LDA run on Hg2C2P3N (space group P21) (remark: doubtful: it includes the strain energy of another functional's geometry) finished: energy of mixing from HgCN2 and HgCP2 in the P21/c structure = -66.46 meV/atom